Calculated properties

DFT (PBEsol) gives SrAuSnPb in Amm2 (1 + 1 superlattice) a volume of 28.3 Å³/atom.